With RPBE//r²SCAN+rVV10, we obtain for the ligand transfer F* + Hacac → acac* + HF, which hands acac to a top Zr atom (originally bonded to 6 F) on β-ZrF4 (100) facet (A = 1.54 nm² per surface cell) (remark: r2SCAN+rVV10 missed its lab check on barriers) an activation energy E_a, referenced to the adsorbed state of 0.68 eV, an energy of the transition state relative to the isolated reactants of 0.43 eV, an E_a,rev (from the adsorbed products) of 0.19 eV and an overall barrier including desorption (largest rise from any state to a later one) of 0.68 eV.